Compound, Space group, System, Functional, Average outward relaxation of the first-neighbor shell around the defect [angstrom], Greatest distance moved by any host atom [angstrom]
rock-salt SnAs, Fm-3m, "neutral Sn vacancy, 32-atom cell", r2SCAN meta-GGA, 0.081, 0.081